r2SCAN+rVV10 predicts that one S atom on a suspended h-BN monolayer with a B-centred tetravacancy (the B and its three nearest neighbours removed) (remark: bonds of the sheet break open; only between two bound sites, not for getting free; leaving the opening costs more) has a ΔZPE (transition state minus adsorbed state) for passage through the sheet of 0.00 eV. r2SCAN+rVV10 gives one P atom on free-standing monolayer 1H-WSe2 with two Se vacancies, one in each face and as close as they can be (remark: bonds of the sheet break open; only between two bound sites, not for getting free; leaving the opening costs more) a ΔZPE (transition state minus adsorbed state) for passage through the sheet of -0.01 eV. r2SCAN+rVV10 gives one Si atom on free-standing monolayer 1H-WS2 with two S vacancies, one in each face and as close as they can be (remark: bonds of the sheet break open) a ΔZPE (transition state minus adsorbed state) for passage through the sheet of -0.01 eV.